DFT results

compound  system  theory  remark  result
Si(111) surface covered with adsorbed chlorine  reaction SiCl2(g) + Cl* → SiCl3* (insertion in a surface bond) at a surface Si atom, slab model with a 1.15 nm² lateral cell  HSE06-D3(BJ)//r2SCAN+rVV10  not checked against measurements  activation barrier (from the adsorbed state) 0.87 eV; transition-state energy (relative to the separated reactants) 0.51 eV; reverse barrier 1.51 eV; overall barrier (largest rise from any state to a later one) 0.87 eV
Si(110) surface covered with adsorbed hydrogen  reaction H* + H* → H2(g) (recombinative desorption) at two top atoms that surface each other across a trough (Ge-H and Ge-H), slab model with a 1.25 nm² lateral cell  r2SCAN+rVV10  this method missed its lab check on barriers  activation barrier 1.84 eV; reverse barrier (from the adsorbed products) 0.12 eV
OH-terminated α-cristobalite SiO2(101) (4.9 single silanols/nm²)  etch step (*O)2(*S)SiF + HF(g) + H2O(g) → (*O)(*S)SiF2 + *OH + H2O(g) (HF breaking the Si-O back bond, with H2O as the proton's relay; S in place of one of the site's O neighbours), periodic surface cell, 1.63 nm² in area  HSE06-D3(BJ)//r2SCAN+rVV10  r2SCAN+rVV10 missed its lab check on barriers  activation barrier (from the adsorbed state) 1.27 eV; transition-state energy (relative to the separated reactants) 0.08 eV; reverse barrier (from the adsorbed products) 0.28 eV
H-terminated Ge(100)-(2×1) (one H per dimer atom)  etch step (*Ge)2(*GeH)GeH + HF(g) → (*Ge)2(*GeH)GeF + H2(g) (HF replacing H), simulation box with 1.28 nm² in-plane area  HSE06-D3(BJ)//r2SCAN+rVV10  r2SCAN+rVV10 missed its lab check on barriers  activation barrier (from the adsorbed state) 1.58 eV; transition-state energy (relative to the separated reactants) 1.39 eV; reverse barrier (from the adsorbed products) 1.68 eV